According to r2SCAN+rVV10, the band of the Si-H stretch of SiH bonded to Ge and two Si (one mode per cell) at the reacting site after the step SiH4(g) → SiH3* + H* (at the two atoms of one dimer (bare Si and bare Ge)) on Si(001)-2×1 with all other surface sites capped by H (2.4 nm² surface cell) (remark: not checked against measurements; this method's intensities are noisy on Si and Ge, and weak ones by twofold or more; the product may have lower forms) has an out-of-plane IR intensity per cell of 14 km/mol.

At the GGA-PBEsol level, the band of the C-C stretch of CH bonded to two C and Hf (the higher in wavenumber of 2 such; 2 modes per cell) at the reacting site after the step O-Hf(C5H5)(NMe2)2* → O-HfH(C5H5)(NMe2)* + MeN=CH2 (earlier: HfCp(NMe2)3 binds at O-H and loses NMe2 as HNMe2) on SiO2(101) (α-cristobalite, 4.9 single silanols/nm²) (1.6 nm² surface cell) (remark: not checked against measurements; the product may have lower forms; rough, from few k-points) shows an infrared intensity per cell, sum of the two in-plane polarizations of 1.0 km/mol.